First-principles data

With r²SCAN ΔSCF on r²SCAN+rVV10 geometries, we obtain for a Br atom (bonded to In of the surface) of reacted HBr (split into Br (on In) and H (on As)) on clean In0.5Ga0.5As(110) surface (coverage = 0.69/nm2) (remark: not checked against measurements; the alloy is an ordered stand-in; other products may be lower) a Br 3d5/2 XPS chemical shift referenced to the Br atom bonded to H in the free HBr molecule of -4.50 eV, an initial-state contribution to the Br 3d5/2 core-level shift relative to Br bonded to H in gas-phase HBr of -1.51 eV and a final-state contribution to the Br 3d5/2 core-level shift relative to Br bonded to H in gas-phase HBr of -2.99 eV.
Calculations on a Br atom (bonded to Hf of the surface) of reacted HBr (split into Br (on Hf) and H (on O)) on amorphous HfO2 surface with F at an areal density of 6.7 atoms/nm² (coverage = 0.84/nm2) with PBEsol ΔSCF on r²SCAN+rVV10 geometries (remark: not checked against measurements; one small patch, and a learned potential made the glass; the surface is metastable, as it has a lower form; other products may be lower) yield a Br 3d5/2 XPS chemical shift referenced to the Br atom bonded to H in the free HBr molecule of -3.72 eV.
Calculations on a Br atom (bonded to 3 Cu of the surface; one of 2 alike) of reacted GaBr3 (split into BrGa (on Cu) and 2 × Br (on Cu)) on adsorbate-free Cu(111) (coverage = 1.14/nm2) with RPBE ΔSCF on r²SCAN+rVV10 geometries (remark: not checked against measurements; other products may be lower) yield a Br 3d5/2 binding energy shift relative to Br bonded to Ga in gas-phase GaBr3 (work function of the adsorbate-free surface added) of -2.88 eV.
Calculations on a Br atom (bonded to 2 Zr of the surface) of reacted SiBr4 (split into Br3Si (on O and Zr) and Br (on Zr)) on pristine monoclinic ZrO2(-111) (coverage = 0.75/nm2) with HSE06 ΔSCF on r²SCAN+rVV10 geometries (remark: not checked against measurements; other products may be lower) yield a Br 3d5/2 XPS chemical shift referenced to the Br atom bonded to Si in the free SiBr4 molecule of -3.13 eV.